Simulation summary

amorphous InGaZnO4 (cooled at 270 K/ps), O atom (bonded to 1 In, 1 Ga and 1 Zn; to 1 In, 1 Ga and 2 Zn without the defect; 2.76 Å from the defect) at an O vacancy (charge 0; the missing O was bonded to 3 In and 1 Ga; nearest metals In at 1.5 Å, In at 2.1 Å, In at 2.4 Å, Ga at 2.8 Å and In at 3.7 Å) | r2SCAN (remark: such values missed their lab check; a learned potential made the glass; the sign means little, as η is near 1) | quadrupole coupling C_Q of ¹⁷O: 3.10 MHz | field-gradient asymmetry η: 0.93